DFT results

zinc-blende Si0.5Ge0.5, P–B complex (P_Ge–B_Ge), an ordered alloy, charge 0, Cs symmetry | RPBE at r2SCAN's lattice | average B–Si bond length (4 bonds of the defect B, 64-site supercell, single k-point): 2.092 Å | average P–Si bond length (4 bonds of the defect P, 64-site supercell, single k-point): 2.379 Å